Simulation summary

Q: What does r²SCAN give for monoclinic Nb3V2Ge (C2/c)?
A: The magnetic moment is 0.0 μB per atom.

Task: estimate the r²SCAN result for tetragonal AgAlGe2As4 (I-4).
Answer: volume 23 Å³ per atom

Task: estimate the r²SCAN result for tetragonal Mn4Rh3Pt (P4/mmm).
Answer: bulk modulus 166 GPa

Q: What does r²SCAN+U give for InGaV2O6 (P-6m2)?
A: The density is 5.59 g/cm³ and the energy above competing phases is 196 meV/atom.

Q: What does r²SCAN+rVV10 give for monoclinic Ge2TeS6 (P21)?
A: The volume is 25 Å³ per atom.

Task: estimate the r²SCAN result for MnCo2B (Immm) (remark: the magnetic order is undecided).
Answer: largest atomic moment 3.10 μB, magnetisation 1.63 T and size of the spin polarisation at Fermi level 28 %

Q: What does HSE give for triclinic Be4Al7BO16 (P1)?
A: The calculated least direct gap is 8.48 eV.

Q: What does r²SCAN+U give for the (010) face of orthorhombic NaFe2CrOF8 (Pnma)?
A: The surface energy is 0.8 J/m².

Task: estimate the r²SCAN result for rhombohedral MnRu3Si4 (R3).
Answer: formation energy -0.6 eV per atom

Q: What does r²SCAN give for tetragonal Co3SnSi (P4/nmm) (remark: the magnetic order is undecided)?
A: The largest atomic moment is 1.95 μB, the magnetisation is 0.71 T, the size of the spin polarisation at Fermi level is 37 % and the lead of parallel spins over the best other order is 2 meV per magnetic atom.

Task: estimate the r²SCAN+rVV10 result for orthorhombic MoNi3As3 (Pbcm).
Answer: density 8.24 g/cm³, energy above competing phases 191 meV/atom, cohesive energy 4.41 eV/atom and states at Fermi level 0.37 per eV per atom

Task: estimate the G0W0@HSE06 result for rhombohedral CdNi3XeO8 (R-3m) (start: HSE06).
Answer: band gap by G0W0 from HSE06 3.34 eV, least direct gap within one spin by G0W0 from HSE06 3.35 eV, splitting of the conduction edge between the spins by G0W0 from HSE06 0.00 eV and splitting of the valence edge between the spins by G0W0 from HSE06 0.00 eV

Task: estimate the r²SCAN result for monoclinic ZnAl2B2ON4 (P21).
Answer: formation energy -1.5 eV per atom

Task: estimate the r²SCAN result for cubic HfTi6Mn8Al (Pm-3m).
Answer: largest atomic moment 2.85 μB, magnetisation 0.61 T and size of the spin polarisation at Fermi level 56 %

Q: What does r²SCAN give for rhombohedral GaMo3N5 (R-3m) (remark: the magnetic order is undecided)?
A: The magnetic moment is 0.1 μB per atom.

Q: What does r²SCAN give for cubic LiFeRh2 (Fm-3m)?
A: The formation energy is -0.2 eV per atom.